{"formula": "SrLaSi3", "sg": "Cmcm", "case": "(100) face, 9.0 Å thick film", "xc": "PET-MAD-S 1.6 (machine-learned potential)", "surface energy σ [J m⁻²]": 1.11}
{"formula": "Hf2TaC2N", "sg": "P3m1", "case": "(11-20) face, 4.8 Å thick film", "xc": "r2SCAN+SOC", "work function Φ [eV]": 3.69}